Simulation summary

Task: estimate the LDA result for Bi₂In₂STe₅ (R3m) (remark: doubtful: the gap is so narrow that the bands may be crossed or inverted).
Answer: computed minimum direct band gap 0.618 eV

Task: estimate the LDA result for NaCaLuH6 (P-6) (at 10 GPa).
Answer: computed minimum direct band gap 3.386 eV

Q: What does HSE06 give for Al₂CO (I4̄2d) (under uniaxial strain of -1% in the [100] direction)?
A: The computed minimum direct band gap is 3.245 eV.

Q: What does r²SCAN+rVV10+SOC give for MgY2Te4 (R-3m) (on the lattice of MgBi2Te4)?
A: The computed minimum direct band gap is 2.094 eV.

Task: estimate the HSE06 result for AlSiP (P3m1) (-4.5% biaxial strain parallel to (0001), zero out-of-plane strain).
Answer: computed minimum direct band gap 2.844 eV

Task: estimate the evGW0@r²SCAN result for TiSiC₂ (P4̄m2) (under uniaxial strain of +1% in the [001] direction).
Answer: computed minimum direct band gap 0.934 eV

Q: What does sX-LDA give for AuInSTe (Cc)?
A: The computed minimum direct band gap is 2.200 eV.

Q: What does DSH+SOC give for LuScIn₂N₄ (I4/mmm) (pressure: 8 GPa)?
A: The computed minimum direct band gap is 1.698 eV.